First-principles data

| Compound | Case | Functional | Length of the new Mo-Si bond in the product [Å] |
|---|---|---|---|
| Si(111):H with one H bonded to each outermost Si | reaction Si-H* + MoO2Cl2 → Si-MoO2Cl* + HCl (ligand exchange on a hydrogen-ended surface), 1.15 nm² supercell | r2SCAN+rVV10 | 2.55 |